Simulation summary

| Formula | Space group | Method | net magnetization [Bohr magnetons per atom] |
|---|---|---|---|
| orthorhombic NaSn | Cmcm | rev-vdW-DF2 | 0.0 |
| hexagonal KSiAs | P6<sub>3</sub>mc | r2SCAN+rVV10 | 0.0 |